A sheet of GeSe (+2.25% biaxial strain in its plane) was studied in r2SCAN+rVV10, where its E_vac − E_CBM equals 4.40 eV.

Within r²SCAN, tin nitride (I4̄3d) is found to have a lowest ω_opt(Γ) (< 0 if imaginary) of 82.18 1/cm.